First-principles data

formula	symmetry	system	functional	remark	result
hydroxylated m-ZrO₂(-111) with 4.5 bridging OH/nm²	-	reaction O-H* + MoCl5 → O-MoCl4* + HCl at a full inhibitor layer of aniline (bound by aniline + OH* → C6H6N* + H2O; 2.3 per nm²), less one molecule per cell,, 1.33 nm² cell	rev-vdW-DF2//r2SCAN+rVV10	not checked against measurements	reaction energy with the products still adsorbed, referenced to the separated reactants -2.50 eV; E(separated products) − E(separated reactants) -2.00 eV
α-Si₃N₄	-	vanadium dopant on a silicon site, on the 6c site with 4 N neighbours at a mean 1.74 Å	r²SCAN	-	Bader charge of the V atom in charge state +1 2.07 e; Bader charge of the V atom in charge state 0 1.94 e; Bader charge of the V atom in charge state -1 1.73 e; Bader charge of the V atom in charge state -2 1.43 e
polar orthorhombic (Pca21) Hf0.5Zr0.5O2 with In on 12.5% of the cation sites and compensating vacancies on 3.12% of the O sites	-	stress-free, one quasi-random Hf14Zr14In4O62 cell, uniform polarization reversal with oxygen crossing the cation planes, through Pbcm	HSE06 on r2SCAN+rVV10 geometries	-	calculated band gap E_g (at the transition state) 4.21 eV
wurtzite-type Al₀.₇₅Sc₀.₂₅N with magnesium substituted on 4.17% and zirconium on 4.17% of the cation sites	-	stress-free, one quasi-random Al32Sc12Zr2Mg2N48 cell, single domain	PBEsol	not checked against measurements	e33 2.57 C/m²; e31 -0.75 C/m²; e15 -0.29 C/m²; piezoelectric modulus e31,f of a laterally clamped film -2.43 C/m²
Al_W substitutional defect at the coincidence-site interface of tetragonal-phase WSi₂(110) and Ti-terminated TiN(111)	-	one solute atom per 0.71 nm², matched at 4:9 surface cells, rotated by 0.2°, TiN strained by 1.2% and 0.4%	r²SCAN	not checked against measurements; an idealized interface, with no sites tried inside the TiN	min E_seg vs. substitutional solute in bulk WSi₂ (E_seg < 0: segregation favored) -2.48 eV
Sb/Co(0001) (single adatom)	-	-	RPBE	-	nearest-neighbour distance to Co at the saddle point for the most facile hop 2.49 Å; transition-state height above the clean surface's topmost atom, for the lowest-barrier hop 2.07 Å; Bader charge in the transition state (TS) of the easiest hop 0.06 e; absolute value of the Hirshfeld-projected spin moment on the adatom, easiest-hop TS 0.12 μB
zinc-blende SiGe	No. 216	Cᵢ center, an ordered alloy, charge 0, atom: Si with 1 C at 1.79 Å and 3 Ge at 2.37 to 2.52 Å, 1.8 Å from the defect	r2SCAN ΔSCF	such values missed their lab check; one k-point can split like atoms by about 0.3 eV; the frozen core may make Si's shifts 10 to 20% too large	ΔE_B(Si 2p) relative to the perfect crystal 0.10 eV; initial-state Si 2p binding-energy shift with respect to the pristine crystal -0.04 eV; final-state relaxation contribution to the Si 2p BE shift from the perfect-lattice value 0.14 eV
reaction Al(CH3)(Cp)* → Al(Cp)* + CH3* on Al/Sc-terminated Al3Sc(111)	-	-	harmonic transition-state theory on rev-vdW-DF2	this method missed its lab check on barriers	log10(k_1/s⁻¹), forward step, T = 200 °C 5.5; log10(k_1/s⁻¹), forward step, T = 300 °C 6.7; log10(k_1/s⁻¹), forward step, T = 400 °C 7.6; log10 of the reverse rate coefficient in s⁻¹ per surface site at 300 °C, for unit coverages of the reacting species 6.6